Simulation summary

With r²SCAN+rVV10, we obtain for a neutral Bi vacancy in BaBiHMg [P3m1, trigonal] (cell size N_atoms = 32) (remark: doubtful) a net spin magnetic moment per cell of 1 μB.

Calculations on GaReSi [P4/nmm, tetragonal] with vdW-DF-C09 (remark: doubtful: it includes the strain energy of another functional's geometry) yield a heat of formation of -0.31 eV atom⁻¹.